At the r2SCAN+rVV10 level, antipolar orthorhombic (Pbca) ZrO2 with Sm on 6.25% of the cation sites and compensating vacancies on 1.56% of the O sites (stress-free, one quasi-random Zr30Sm2O63 cell) shows a mean Bader charge of Sm of 2.19 e, a mean Bader charge of Zr of 2.69 e and a mean Bader charge of O of -1.35 e.
According to HSE06 on r2SCAN geometries, a Zn atom (bonded to 4 O; 2.92 Å from the defect) at an O vacancy (charge +2; the missing O was bonded to 1 Ga and 2 Zn; nearest metals Ga at 2.3 Å, Zn at 2.9 Å, Ga at 2.9 Å, Zn at 2.9 Å and Ga at 3.3 Å) in amorphous Ga-Zn-O with Ga:Zn = 5:1 (remark: such values missed their lab check; a learned potential made the glass; the sign means little, as η is near 1) has a quadrupole coupling C_Q of ⁶⁷Zn of -24.0 MHz.
According to HSE06, ruthenium incorporated on the yttrium sublattice (Ru<sub>Y</sub>) in monoclinic Al<sub>3</sub>YN<sub>4</sub> in #8 (ordered phase of the alloy) (remark: less sure for a partly filled d or f shell; the host's gap may be too narrow) has a transition level above valence band (+2/+1) of 1.11 eV, a transition level below conduction band (+2/+1) of 2.63 eV, a transition level above valence band (+1/0) of 2.14 eV, a transition level below conduction band (+1/0) of 1.60 eV, a transition level above valence band (0/-1) of 3.13 eV and a transition level below conduction band (0/-1) of 0.61 eV.
At the HSE06 + transition-state theory with r2SCAN prefactors level, hydrogen interstitial (H_i) in amorphous In-Ga oxide with In:Ga = 1:5 (180-atom model no. 7) (remark: a learned potential made the glass; the activation energy is too high, to judge by measurements) shows an activation energy of the defect's diffusivity (charge +1, 100 to 400 °C) of 1.31 eV and a log10 of the diffusivity's Arrhenius prefactor in cm²/s (charge +1, 100 to 400 °C) of -1.0.
At the r2SCAN+rVV10 level, one Kr atom in amorphous AlN (at one cell's bottleneck, in a ring of 5 Al and 5 N atoms, centred 1.48 Å from the nearest atom of the undisturbed glass, closest contact Kr to Al 2.50 Å, at the transition state) (remark: a learned potential made the glass; bonds of the glass change; a lower path may be missing) shows a harmonic wavenumber of the guest with the glass held still (highest mode) of 240 cm-1 and a harmonic wavenumber of the guest with the glass held still (2nd highest mode) of 180 cm-1.
According to r2SCAN, an O atom (bonded to 2 Ga and 1 Zn; 2.68 Å from the defect) at an O vacancy holding one H (charge +1; as H on metal; the missing O was bonded to 1 Ga and 3 Zn; nearest metals Ga at 1.8 Å, Zn at 1.9 Å, Zn at 2.4 Å, Zn at 3.0 Å and Zn at 3.2 Å) in amorphous Ga-Zn-O with Ga:Zn = 1:2 (remark: not checked against measurements; a learned potential made the glass; without the cell's charged background, about 0.2 eV higher per unit of positive charge; with the core hole its sign may differ) has an initial-state O 1s binding-energy shift (relative to its element's mean in the defect-free film) of -0.05 eV and an initial-state O 1s binding-energy shift (relative to the same atom without the defect) of -0.14 eV.
At the HSE06 on r2SCAN geometries level, a Zn atom (bonded to 4 O; 2.55 Å from the defect) at interstitial H (charge +1; as a hydroxyl; nearest metals Zn at 2.3 Å, Ga at 2.5 Å, Zn at 2.5 Å, In at 2.6 Å and Zn at 2.9 Å) in amorphous In-Ga-Zn-O (In:Ga:Zn = 1:1:4) (remark: such values missed their lab check; a learned potential made the glass; includes a lasting rearrangement of the glass) shows a quadrupole coupling C_Q of ⁶⁷Zn of 23.3 MHz.
According to transition-state theory on r2SCAN+rVV10, the reaction Ge-H* + PH3 → Ge-PH2* + H2 on hydrogen-passivated Si<sub>0.5</sub>Ge<sub>0.5</sub>(100)-(2×1) surface with a single H on every dimer atom (10 Pa gas pressure, 1.22 nm² cell) (remark: this method missed its lab check on sticking probabilities; one random arrangement of the alloy; with estimated vibrations) has a log10 of the net rate per site in s⁻¹, ignoring competing reactions (150 °C) of -20.9, a log10 of the net rate per site in s⁻¹, ignoring competing reactions (250 °C) of -16.7, a log10 of the net rate per site in s⁻¹, ignoring competing reactions (350 °C) of -13.8 and a log10 of the net rate per site in s⁻¹, ignoring competing reactions (450 °C) of -11.7.
According to HSE06 on r2SCAN geometries, heavily indium-doped SiGe (F-43m, 1.5×10²¹ dopant atoms/cm³ on 6.25% of the germanium sites) (long-range-ordered alloy, regularly spaced neutral dopants, constrained to the pristine r2SCAN cell, no SO coupling) (remark: not checked against measurements) has a number of free holes per dopant of 1 and a calculated band gap of the undoped host of 1.091 eV.
According to CCSD(T)//ωB97X-D3(BJ), the gas-phase dissociation SiH2(OSiMe3) → SiH(OSiMe3) + H (remark: not checked against measurements) has a bond dissociation energy at 0 K of 2.41 eV.
At the r2SCAN on r2SCAN+rVV10 geometries level, an N atom (bonded to 2 C and Hf; one of 4 alike) of gaseous tetrakis(diethylamido)hafnium (Hf(NEt2)4) (molecule in isolation) shows a Bader charge of N (ground state) of -1.29 e, a Bader charge of N (with the core hole, counting its charge) of -1.20 e and a range of the initial-state N 1s shifts over the like atoms (highest less lowest) of 0.20 eV.
According to r2SCAN, a Zn atom (bonded to 4 O; 2.78 Å from the defect) at interstitial H (charge -1; as H on metal; nearest metals Zn at 1.7 Å, In at 1.8 Å, Zn at 2.7 Å, Zn at 2.8 Å and Zn at 2.8 Å) in amorphous In-Zn-O with In:Zn = 1:1 (remark: not checked against measurements; a learned potential made the glass; usually not the lowest form at this charge; without the cell's charged background, about 0.2 eV higher per unit of positive charge; with the core hole its sign may differ) has an initial-state Zn 1s binding-energy shift (relative to its element's mean in the defect-free film) of 0.44 eV and an initial-state Zn 1s binding-energy shift (relative to the same atom without the defect) of -0.10 eV.
According to r2SCAN ΔSCF on r2SCAN+rVV10 geometries, a surface Al atom (bonded to 6 Ni and 4 Al, and to N of the adsorbate; 0.1 Å above the adsorbate-free surface's top heavy atom; one of 2 alike) beside intact adsorbed NH on clean (110) surface of NiAl (θ = 1.08 nm⁻²) (remark: its lab check passed, but had no case like this; its calibration, in a metal, may not carry over) has a core-level Al 2p3/2 binding energy (from the Fermi level, calibrated to one measured line) of 72.60 eV.
At the HSE06 on r2SCAN geometries level, a Zn atom (bonded to 5 O; to 6 O without the defect; 3.60 Å from the defect) at an O vacancy (charge +2; the missing O was bonded to 4 In; nearest metals In at 2.2 Å, In at 2.4 Å, In at 2.4 Å, In at 2.4 Å and Zn at 3.6 Å) in amorphous In-Ga-Zn-O (In:Ga:Zn = 5:1:3) (remark: such values missed their lab check; a learned potential made the glass) shows a quadrupole coupling C_Q of ⁶⁷Zn of 7.8 MHz.
At the G0W0 from r2SCAN + r2SCAN relaxation energies level, a boron interstitial defect (B<sub>i</sub>) in zinc-blende AlAs in #216 (remark: a lower state may be missing; not converged with the cell's size; not checked against measurements) shows a transition level above valence band (+1/0) of 1.54 eV and a transition level above valence band (0/-1) of 1.74 eV.
At the LAK on r2SCAN geometries level, an In atom (bonded to 7 O at 2.14 to 2.36 Å) in InGaZnO<sub>4</sub> quenched into the amorphous state at 270 K ps⁻¹ (no defects, quench #4) (remark: such values missed their lab check, which had only other elements; a learned potential made the glass; the sign means little, as η is near 1) shows a quadrupole coupling C_Q of ¹¹⁵In of 104 MHz.
According to ωB97M-V//ωB97X-D3(BJ), the gas-phase dissociation ReO2Me → ReO2 + CH3 (remark: not checked against measurements) has a bond dissociation energy at 0 K of 3.47 eV.
According to r2SCAN+rVV10//rev-vdW-DF2, CH<sub>2</sub>C* → CH<sub>2</sub>* + C* on Si-terminated CoSi<sub>2</sub>(111) (remark: the same calculation in rev-vdW-DF2 missed its lab check; the surface itself rearranges) has an activation barrier from the adsorbed reactant of 1.33 eV.
According to r2SCAN + dilute-defect thermodynamics, hexagonal WAl<sub>5</sub> in #182 (Al excess of 0.2 at.%) (remark: this method missed its lab check on diffusion in compounds; a lower path may exist) has an effective activation energy at 300 °C of diffusion by the W antisite-vacancy pair, formation plus migration (along c) of 7.05 eV.
According to HSE06 on r2SCAN geometries, an In atom (bonded to 5 O; 3.53 Å from the defect) at an O vacancy holding one H (charge +1; as H on metal; the missing O was bonded to 2 In and 1 Ga; nearest metals In at 2.0 Å, In at 2.2 Å, Ga at 2.9 Å, In at 3.3 Å and In at 3.9 Å) in amorphous In-Ga-Zn-O (In:Ga:Zn = 4:1:1) (remark: such values missed their lab check, which had only other elements; a learned potential made the glass; includes a lasting rearrangement of the glass) has a quadrupole coupling C_Q of ¹¹⁵In of 268 MHz.
At the rev-vdW-DF2 level, NH<sub>2</sub>N* dissociation to NH<sub>2</sub>* + N* at the (211) surface of iridium (remark: this method missed its lab check) shows an activation barrier from the adsorbed reactant of 0.59 eV.
At the ωB97M-V/C-PCM//B3LYP-D4 level, the aqueous oxidation of the Si-Si bond of SiH(GeH3)2-SiH3 (a cluster model of SiGe) by HO2⁻ (3 additional explicit waters, etchant concentration 1 mol L⁻¹, via a stepwise oxidation mechanism, not the lowest route located) (remark: this method missed its lab check) shows a Gibbs energy barrier at 25 °C (largest rise from the reactants or any minimum reached first) of 47.4 kJ/mol.
At the HSE06 on r2SCAN geometries level, a Ga atom (bonded to 4 O; 3.49 Å from the defect) at interstitial H (charge +1; as a hydroxyl; nearest metals Ga at 2.3 Å, Ga at 2.5 Å, Ga at 2.6 Å, In at 2.7 Å and In at 3.5 Å) in amorphous In-Ga-Zn-O (In:Ga:Zn = 2:2:1) (remark: such values missed their lab check; a learned potential made the glass; includes a lasting rearrangement of the glass) shows a quadrupole coupling C_Q of ⁷¹Ga of 20.1 MHz.
According to RPBE//rev-vdW-DF2, TaH(CH<sub>3</sub>)<sub>3</sub>Cl adsorbed on the Al-terminated Al<sub>3</sub>Ta(110) surface (remark: the same calculation in rev-vdW-DF2 missed its lab check) has a formation energy (against Ta(s), CH4(g), HCl(g) and H2(g)) of 1.56 eV.